DFT results

Q: What does DFT (LDA) give for monoclinic Bi$_4$O$_4$I$_3$Br in No. 6 (remark: doubtful: it includes the strain energy of another functional's geometry)?
A: The alloy formation enthalpy from the Pnma parent compounds BiOBr and BiOI is 6.281 meV/atom.